{"formula": "CoN", "sg": "F-43m", "xc": "DFT-r2SCAN", "TD-DFT reflectivity R at λ = 58.4 nm [%]": 18.2, "TD-DFT reflectivity R at λ = 30.4 nm [%]": 1.69, "TDDFT absorption depth at 58.4 nm [nm]": 5.9, "TDDFT absorption depth at 30.4 nm [nm]": 16.3}
{"formula": "CaNd₃Te₄", "sg": "I4/mmm", "xc": "DFT-r2SCAN", "TD-DFT reflectivity R at λ = 58.4 nm [%]": 0.30, "TD-DFT reflectivity R at λ = 30.4 nm [%]": 0.49, "TDDFT absorption depth at 58.4 nm [nm]": 47.7, "TDDFT absorption depth at 30.4 nm [nm]": 33.8}
{"formula": "3C-SiC", "sg": "F-43m", "xc": "DFT (LDA)", "TD-DFT reflectivity R at λ = 58.4 nm [%]": 37.5, "TD-DFT reflectivity R at λ = 30.4 nm [%]": 0.69, "TDDFT absorption depth at 58.4 nm [nm]": 11.8, "TDDFT absorption depth at 30.4 nm [nm]": 53.9}
{"formula": "LiSiBS₄", "sg": "I4̄", "xc": "DFT-r2SCAN", "TD-DFT reflectivity R at λ = 58.4 nm [%]": 14.1, "TD-DFT reflectivity R at λ = 30.4 nm [%]": 0.28, "TDDFT absorption depth at 58.4 nm [nm]": 15.7, "TDDFT absorption depth at 30.4 nm [nm]": 236.1, "absorption length ratio L_abs(30.4 nm)/L_abs(58.4 nm)": 15.0}
{"formula": "Os₂IrB₆", "sg": "Cmcm", "xc": "DFT-r2SCAN", "TD-DFT reflectivity R at λ = 58.4 nm [%]": 45.2, "TD-DFT reflectivity R at λ = 30.4 nm [%]": 1.64, "TDDFT absorption depth at 58.4 nm [nm]": 5.3, "TDDFT absorption depth at 30.4 nm [nm]": 25.1}
{"formula": "BeB₆C", "sg": "C2/m", "xc": "DFT-r2SCAN", "TD-DFT reflectivity R at λ = 58.4 nm [%]": 39.5, "TD-DFT reflectivity R at λ = 30.4 nm [%]": 1.22, "TDDFT absorption depth at 58.4 nm [nm]": 6.9, "TDDFT absorption depth at 30.4 nm [nm]": 51.2}
{"formula": "LiBa2AlS4", "sg": "P21/m", "xc": "DFT-r2SCAN", "TD-DFT reflectivity R at λ = 58.4 nm [%]": 9.6, "TD-DFT reflectivity R at λ = 30.4 nm [%]": 0.38, "TDDFT absorption depth at 58.4 nm [nm]": 10.3, "TDDFT absorption depth at 30.4 nm [nm]": 119.1}
{"formula": "W₅Ir₂B₁₄", "sg": "Cmcm", "xc": "DFT-r2SCAN", "TD-DFT reflectivity R at λ = 58.4 nm [%]": 45.8, "TD-DFT reflectivity R at λ = 30.4 nm [%]": 0.83, "TDDFT absorption depth at 58.4 nm [nm]": 5.7, "TDDFT absorption depth at 30.4 nm [nm]": 20.3}
{"formula": "FeGeS", "sg": "Pmn21", "xc": "DFT-r2SCAN", "TD-DFT reflectivity R at λ = 58.4 nm [%]": 23.0, "TD-DFT reflectivity R at λ = 30.4 nm [%]": 0.41, "TDDFT absorption depth at 58.4 nm [nm]": 11.2, "TDDFT absorption depth at 30.4 nm [nm]": 43.6}
{"formula": "WRu₆Ir", "sg": "P6̄m2", "xc": "DFT-r2SCAN", "TD-DFT reflectivity R at λ = 58.4 nm [%]": 34.6, "TD-DFT reflectivity R at λ = 30.4 nm [%]": 0.94, "TDDFT absorption depth at 58.4 nm [nm]": 3.8, "TDDFT absorption depth at 30.4 nm [nm]": 16.6}
{"formula": "Be2Al3BS8", "sg": "P-4", "xc": "DFT-r2SCAN", "TD-DFT reflectivity R at λ = 58.4 nm [%]": 13.9, "TD-DFT reflectivity R at λ = 30.4 nm [%]": 0.29, "TDDFT absorption depth at 58.4 nm [nm]": 16.3, "TDDFT absorption depth at 30.4 nm [nm]": 282.7}
{"formula": "LiSi₃B₆", "sg": "Cmce", "xc": "DFT-r2SCAN", "TD-DFT reflectivity R at λ = 58.4 nm [%]": 12.9, "TD-DFT reflectivity R at λ = 30.4 nm [%]": 0.43, "TDDFT absorption depth at 58.4 nm [nm]": 18.4, "TDDFT absorption depth at 30.4 nm [nm]": 116.8}
{"formula": "Be3Si4CN6", "sg": "R3", "xc": "DFT-r2SCAN", "TD-DFT reflectivity R at λ = 58.4 nm [%]": 43.1, "TD-DFT reflectivity R at λ = 30.4 nm [%]": 1.12, "TDDFT absorption depth at 58.4 nm [nm]": 6.1, "TDDFT absorption depth at 30.4 nm [nm]": 29.8}
{"formula": "WMoB8", "sg": "P-6m2", "xc": "DFT-r2SCAN", "TD-DFT reflectivity R at λ = 58.4 nm [%]": 43.6, "TD-DFT reflectivity R at λ = 30.4 nm [%]": 0.76, "TDDFT absorption depth at 58.4 nm [nm]": 6.5, "TDDFT absorption depth at 30.4 nm [nm]": 21.4}